| formula | symmetry | case | theory | calculated smallest direct gap [eV] |
|---|---|---|---|---|
| PbSrSn$_{2}$O$_{6}$ | P4/mmm, tetragonal | external pressure of 6 GPa | PBEsol0 | 5.170 |